We ran r2SCAN on SrMgGa3(001) in I-4m2, #119 (top layer a half layer of Sr, then Ga) and found that its E_vac − E_F is 2.6 eV. We ran r2SCAN on YRh3C(111) in Pm-3m, #221 (top layer YRh3, then C) and found that its E_vac − E_F is 4.4 eV. We ran r2SCAN on La2RhAu(111) in Amm2, #38 (top layer Rh, then La) and found that its E_vac − E_F is 2.8 eV. We ran r2SCAN on YCu2Ge2(001) in I4/mmm, #139 (top layer Y, then Ge) and found that its E_vac − E_F is 2.4 eV. We ran r2SCAN on a (101) slab of Cu3Si (tricopper silicide) in I4/mmm, #139 (top layer a half layer of Cu, then Cu, Cu and Si) and found that its E_vac − E_F is 4.7 eV. We ran r2SCAN on Sr3Ni4Ge4(017) in Immm, #71 (top layer Ni, then Ni and Ge) and found that its E_vac − E_F is 3.4 eV. When CaPtIn(001) in Pnma, #62 (top layer Ca, then Pt) is calculated with r2SCAN, the E_vac − E_F is 3.0 eV. We ran r2SCAN on Ti4MoC4(110) in I4/m, #87 (top layer Mo, then TiC) and found that its E_vac − E_F is 3.1 eV.